With HSE06, we obtain for the Ba2 Bi1 Nb1 O6 (0 1 0) surface (C2/m, no. 12) (12.0 Å thick) an ionization energy of 5.80 eV.

With r²SCAN, we obtain for the Cd2 Mg1 S3 (10-10) surface (P-3m1, no. 164) (13.1 Å thick) an ionization energy of 6.46 eV.

Calculations on the La1 Na1 O4 Ti1 (1 0 0) surface (P4/nmm, no. 129) (9.4 Å thick) with AM05 yield an ionization energy of 4.57 eV.

Calculations on the Mg1 S2 (0 0 1) surface (Pa-3, no. 205) (12.1 Å thick) with HSE06 yield an ionization energy of 6.20 eV.

Calculations on the (11-20) surface of K3Na3Bi2 (P3m1) (11.3 Å film) with PBEsol yield an ionization energy of 3.01 eV.

Calculations on a vanadium dopant on a Nb site in a sheet of Br2 Nb1 O1 (sublattice concentration 1/8) with PBEsol yield an ionization energy of 5.63 eV.

Calculations on a (11-20) film of KZnP (about 10 Å thick (on the ordered crystal's own axes)) with PBEsol yield an ionization energy of 3.66 eV.

Calculations on a sheet of V2CdBr6 (C2/m) (1 layer) with r²SCAN+D3(BJ)-ATM (remark: not the ground state) yield an ionization energy of 5.36 eV.

With LAK, we obtain for neutral Se on the Te site (site 1 of 4) in a sheet of Bi1 Sb1 Se1 Te2 (20-atom simulation cell) (remark: doubtful) an ionization energy of 5.59 eV.

Calculations on the orthorhombic ZnGeN2 (0 1 0) surface (9.6 Å thick) with LAK yield an ionization energy of 6.24 eV.

Calculations on an atomically thin sheet of Mg1 Mn2 O8 (P-3m1, no. 164) (1-layer slab) with LDA yield an ionization energy of 8.64 eV.

With MGGAC, we obtain for the Al4 In1 P1 Sb4 (1 0 0) surface (I-4, no. 82) (19.2 Å thick) an ionization energy of 5.62 eV.

With v2-sregTM, we obtain for an atomically thin sheet of Ag1 B1 Se2 (P-1, no. 2) (2-layer) an ionization energy of 5.59 eV.

Calculations on the Mg1 O6 Si2 Sn1 (0 0 1) surface (C2/c, no. 15) (5.1 Å thick) with PBEsol yield an ionization energy of 6.79 eV.

Calculations on the Mg1 Te2 Zn1 (0 1 0) surface (Pna21, no. 33) (13.3 Å thick) with PBEsol+D3(BJ) yield an ionization energy of 5.54 eV.

Calculations on a neutral S monovacancy (site 3 of 5) in a sheet of Pt1 S5 Se1 Sn2 (27-atom simulation cell) with EV93 (remark: doubtful) yield an ionization energy of 5.09 eV.

With rev-vdW-DF2, we obtain for the (100) surface of PbO2 (Pnnm) (12.5 Å film) an ionization energy of 7.90 eV.

Calculations on the (001) surface of BaSn2O3 (Imma) (10.3 Å film) with HSE12 yield an ionization energy of 4.80 eV.

Calculations on the Al1 Ga3 In1 Sb5 (0 1 0) surface (Cm, no. 8) (8.8 Å thick) with BLYP yield an ionization energy of 4.22 eV.

With SCAN, we obtain for the F2 H1 Na1 (0 0 1) surface (Pnnm, no. 58) (10.3 Å thick) an ionization energy of 8.60 eV.

With HSE06, we obtain for the (100) surface of MgTl2SiSe4 (I-42m) (7.9 Å film) an ionization energy of 6.36 eV.

With r²SCAN+D3(BJ), we obtain for an atomically thin sheet of Hf3 S2 Se1 Te3 (P31m, no. 157) (2-layer) an ionization energy of 4.86 eV.

With r²SCAN, we obtain for the Ge2 K2 O7 Pb2 (10-10) surface (P-3, no. 147) (15.0 Å thick) an ionization energy of 4.97 eV.

Calculations on the Be1 Br3 Tl1 (0 0 1) surface (C2/m, no. 12) (10.8 Å thick) with HSE06 yield an ionization energy of 7.29 eV.

Calculations on an atomically thin sheet of Se10 Sn2 Ti2 Zr1 (C2/m, no. 12) (2-layer) with rVV10 yield an ionization energy of 5.72 eV.

Calculations on the Pb4 S1 Se1 Te2 (0 1 0) surface (Cm, no. 8) (4.4 Å thick) with PBEsol yield an ionization energy of 4.66 eV.

With r²SCAN+D3(BJ), we obtain for an atomically thin sheet of Hf3 S4 Se4 Ti1 (Cm, no. 8) (2-layer) an ionization energy of 6.01 eV.

Calculations on the (110) surface of InGaAs2 (I-42d) (12.5 Å film) with r²SCAN yield an ionization energy of 5.13 eV.

With r²SCAN+D3(BJ)-ATM, we obtain for a neutral S-on-Ga antisite (next to 1 Ga, 2 S and 1 Se) in a sheet of Ga2SeS (32-atom cell) (remark: doubtful) an ionization energy of 5.85 eV.

Calculations on the Mg1 O4 Zn3 (0 1 0) surface (P21/m, no. 11) (7.5 Å thick) with PBEsol yield an ionization energy of 4.83 eV.

Calculations on the Al1 As1 Se1 Zn1 (11-20) surface (R3m, no. 160) (4.0 Å thick) with HSE12s yield an ionization energy of 6.36 eV.

Calculations on an atomically thin sheet of F2 O6 P2 Sn1 (P-3, no. 147) (1-layer slab) with HSE06+D3 yield an ionization energy of 9.93 eV.